At the harmonic transition-state theory on RPBE//rev-vdW-DF2 level, the surface reaction RuCl₂(CO)₃(ads) → RuCl₂(CO)₂(ads) + CO(ads) on CH₃-covered Ru(0001) (3.9 CH₃ per nm²) (slab area 1.02 × 10⁻¹⁴ cm² per cell) (remark: it may split as it lands; may be too fast, as any rise to the separated fragments isn't counted) shows a log10 of the forward rate constant in s⁻¹ at 200 °C of 8.4, a log10 of the forward rate constant in s⁻¹ at 300 °C of 9.1 and a log10 of the forward rate constant in s⁻¹ at 400 °C of 9.6.

At the harmonic transition-state theory on rev-vdW-DF2 level, TaF₅(a) → TaF₄(a) + F(a) on Si-terminated TaSi₂(101̄2) predosed to a coverage of 7.9 Cl atoms/nm² (slab area 1.53 × 10⁻¹⁴ cm² per cell) (remark: this method missed its lab check on clean surfaces' barriers; the surface itself rearranges; the layer rearranges into a lower form than its reference; counts from the reactant's rearranged layer; the top may be too high, as its layer is in a higher form than the reactant's; may include a further rebuilding of the surface; may be too fast, as any rise to the separated fragments isn't counted) shows a log10 of the forward rate constant in s⁻¹ at 200 °C of -7.7, a log10 of the forward rate constant in s⁻¹ at 300 °C of -4.4 and a log10 of the forward rate constant in s⁻¹ at 400 °C of -2.0.

At the harmonic transition-state theory on RPBE//rev-vdW-DF2 level, the reaction Rh(EtCp)(CO)2* → Rh(cyclo[C(CHCH3)CHCHCHCH])(CO)2* + H* on Rh(111) precovered with 1.3 (EtCp) per nm² (slab area 1.57 × 10⁻¹⁴ cm² per cell) (remark: may be too fast, as any rise to the separated fragments isn't counted) shows a log10 of the forward rate constant in s⁻¹ at 200 °C of 5.3, a log10 of the forward rate constant in s⁻¹ at 300 °C of 6.6, a log10 of the forward rate constant in s⁻¹ at 400 °C of 7.5 and a log10 of the probability of reaction per impinging gas molecule at 300 °C, provided the layer does not block it of -3.8.

According to harmonic transition-state theory on optB88-vdW//rev-vdW-DF2, the reaction MoH2Cp2* → MoHCp2* + H* on Mo(321) (remark: the same calculation in rev-vdW-DF2 missed its lab check on barriers; an adsorbate's ring lies on the surface, and has nearly left its metal; the barrier may be too low, as DFT didn't follow the whole path; it probably has a faster way to split) has a log10 of the forward rate constant in s⁻¹ at 200 °C of 11.9, a log10 of the forward rate constant in s⁻¹ at 300 °C of 12.1, a log10 of the forward rate constant in s⁻¹ at 400 °C of 12.2 and a log10 kb (s⁻¹ per site, unit coverages) at 300 °C of 2.8.

At the harmonic transition-state theory on optB88-vdW//rev-vdW-DF2 level, the reaction Ru(Me-amd)2(CO)2* + H* → Ru(Me-amd)(CO)2* + HMe-amd* on Al/Ru-terminated RuAl(110) (HMe-amd: N,N'-dimethylacetamidine, Me-amd: N,N'-dimethylacetamidinate) (remark: the same calculation in rev-vdW-DF2 missed its lab check on barriers; only an estimate, as no saddle converged) shows a log10(kf/s⁻¹) at 200 °C, per site at unit coverages of 3.9, a log10(kf/s⁻¹) at 300 °C, per site at unit coverages of 5.9, a log10(kf/s⁻¹) at 400 °C, per site at unit coverages of 7.2 and a log10 kb (s⁻¹ per site, unit coverages) at 300 °C of 2.7.

According to harmonic transition-state theory on optB88-vdW//rev-vdW-DF2, the reaction AlH(CH3)2* → AlH(CH3)* + CH3* on Al-terminated θ-CuAl2(001) precovered with 3.8 (Cp) per nm² (1.83 nm² cell) (remark: the same calculation in rev-vdW-DF2 missed its lab check on clean surfaces' barriers; the surface itself rearranges; an adsorbed state may be short-lived; the barrier may be far too high, as the path may not begin at the reactant's lowest pose; the saddle has no imaginary mode on a rigid slab; the layer rearranges into a higher form than its reference, and a lower one may exist; the search may have missed a lower arrangement of the layer) has a log10 of the forward rate constant in s⁻¹ at 200 °C of -3.3, a log10 of the forward rate constant in s⁻¹ at 300 °C of -0.9, a log10 of the forward rate constant in s⁻¹ at 400 °C of 0.7 and a log10 kb (s⁻¹ per site, unit coverages) at 300 °C of 10.9.

At the harmonic transition-state theory on r2SCAN+rVV10//rev-vdW-DF2 level, CH₂CO(ads) → CH₂(ads) + CO(ads) on Ir(100) (remark: the same calculation in rev-vdW-DF2 missed its lab check on barriers) shows a log10 of the forward rate constant in s⁻¹ at 200 °C of 7.9, a log10 of the forward rate constant in s⁻¹ at 300 °C of 9.0, a log10 of the forward rate constant in s⁻¹ at 400 °C of 9.8, a log10 kb (s⁻¹ per site, unit coverages) at 300 °C of 1.2 and a log₁₀ of the surface reaction probability per collision from the gas phase at 300 °C of 0.0.

According to harmonic transition-state theory on optB88-vdW//rev-vdW-DF2, the reaction SiHCl3* → SiHCl2* + Cl* on Co/Si-terminated CoSi(100) precovered with 1.9 (Cp) per nm² (1.56 nm² cell) (remark: the same calculation in rev-vdW-DF2 missed its lab check on clean surfaces' barriers; DFT didn't follow the whole path) has a log10 of the forward rate constant in s⁻¹ at 200 °C of 8.9, a log10 of the forward rate constant in s⁻¹ at 300 °C of 9.5, a log10 of the forward rate constant in s⁻¹ at 400 °C of 9.9 and a log10 kb (s⁻¹ per site, unit coverages) at 300 °C of -0.9.

At the harmonic transition-state theory on RPBE//rev-vdW-DF2 level, the reaction SiH4* + Cl* → SiH3* + HCl* on Si-terminated PtSi(011) (axes b < a < c) precovered with 6.3 Cl per nm² (1.58 nm² cell) (remark: the layer rearranges into a higher form than its reference, and a lower one may exist; only an estimate, as no saddle converged) shows a log10(kf/s⁻¹) at 200 °C, per site at unit coverages of -2.8, a log10(kf/s⁻¹) at 300 °C, per site at unit coverages of -0.5 and a log10(kf/s⁻¹) at 400 °C, per site at unit coverages of 1.1.

According to harmonic transition-state theory on r2SCAN+rVV10//rev-vdW-DF2, the dissociation of adsorbed CH₃F into adsorbed CH₃ and F on the Co/Si-terminated CoSi₂(110) surface (remark: the same calculation in rev-vdW-DF2 missed its lab check on barriers) has a log10 of the forward rate constant in s⁻¹ at 200 °C of 3.8, a log10 of the forward rate constant in s⁻¹ at 300 °C of 5.3, a log10 of the forward rate constant in s⁻¹ at 400 °C of 6.4, a log10 kb (s⁻¹ per site, unit coverages) at 300 °C of -11.3 and a log₁₀ of the surface reaction probability per collision from the gas phase at 300 °C of -6.2.

According to harmonic transition-state theory on RPBE//rev-vdW-DF2, bond scission in adsorbed SiHCH₂CHCH₂ yielding SiCH₂CHCH₂* + H* on the Ni/Si termination of NiSi(010) (Miller indices for b < a < c) has a log10 of the forward rate constant in s⁻¹ at 200 °C of 7.1, a log10 of the forward rate constant in s⁻¹ at 300 °C of 8.2, a log10 of the forward rate constant in s⁻¹ at 400 °C of 8.9 and a log10 kb (s⁻¹ per site, unit coverages) at 300 °C of 8.6.

According to harmonic transition-state theory on optB88-vdW//rev-vdW-DF2, the reaction SiH3N(CH3)2* → N(CH3)2* + SiH3* on Si-terminated tetragonal MoSi2(112) precovered with 3.6 (Cp) per nm² (slab area 1.65 × 10⁻¹⁴ cm² per cell) (remark: the same calculation in rev-vdW-DF2 missed its lab check on clean surfaces' barriers; the layer rearranges into a higher form than its reference, and a lower one may exist; the search may have missed a lower arrangement of the layer; may be too fast, as any rise to the separated fragments isn't counted) has a log10 of the forward rate constant in s⁻¹ at 200 °C of -5.9, a log10 of the forward rate constant in s⁻¹ at 300 °C of -3.1, a log10 of the forward rate constant in s⁻¹ at 400 °C of -1.1 and a log10 of the probability of reaction per impinging gas molecule at 300 °C, provided the layer does not block it of -15.2.

According to harmonic transition-state theory on optB88-vdW//rev-vdW-DF2, the dissociation of adsorbed SiH₂I₂ into adsorbed SiH₂I and I on the Si/Ti-terminated Ti₅Si₃(0001) surface (remark: the same calculation in rev-vdW-DF2 missed its lab check on barriers; the program warned about an electronic state; an adsorbate has partly split; it probably has a faster way to split) has a log10 of the forward rate constant in s⁻¹ at 200 °C of 9.1, a log10 of the forward rate constant in s⁻¹ at 300 °C of 9.7 and a log10 of the forward rate constant in s⁻¹ at 400 °C of 10.1.

According to harmonic transition-state theory on rev-vdW-DF2, CHCHCC* dissociating to C₂H₂* + C2* on Al/Cu-terminated η2 CuAl(001) in the b < c < a axis convention (remark: this method missed its lab check on barriers) has a log10 of the forward rate constant in s⁻¹ at 200 °C of 1.7, a log10 of the forward rate constant in s⁻¹ at 300 °C of 3.5, a log10 of the forward rate constant in s⁻¹ at 400 °C of 4.9 and a log10 kb (s⁻¹ per site, unit coverages) at 300 °C of 6.8.

At the harmonic transition-state theory on r2SCAN+rVV10//rev-vdW-DF2 level, the reaction NiCp(NO)* → Ni(cyclo[CCHCHCHCH])(NO)* + H* on Si-terminated NiSi2(111) precovered with 15.6 Ni per nm² (slab area 1.15 × 10⁻¹⁴ cm² per cell) (remark: the same calculation in rev-vdW-DF2 missed its lab check on clean surfaces' barriers; may be too fast, as any rise to the separated fragments isn't counted) shows a log10 of the forward rate constant in s⁻¹ at 200 °C of 7.0, a log10 of the forward rate constant in s⁻¹ at 300 °C of 8.1, a log10 of the forward rate constant in s⁻¹ at 400 °C of 8.9 and a log₁₀ of the surface reaction probability per collision from the gas phase at 300 °C of 0.0.

According to harmonic transition-state theory on r2SCAN+rVV10//rev-vdW-DF2, the reaction SiHCl3* → SiHCl2* + Cl* on Ni-terminated δ-Ni2Si(100) (axes b < a < c) precovered with 5.7 Cl per nm² (slab area 1.05 × 10⁻¹⁴ cm² per cell) (remark: the same calculation in rev-vdW-DF2 missed its lab check on clean surfaces' barriers; the barrier may be too high, as the path starts above the reactants' lowest state) has a log10 of the forward rate constant in s⁻¹ at 200 °C of 2.6, a log10 of the forward rate constant in s⁻¹ at 300 °C of 4.2, a log10 of the forward rate constant in s⁻¹ at 400 °C of 5.4 and a log10 of the probability of reaction per impinging gas molecule at 300 °C, provided the layer does not block it of -2.3.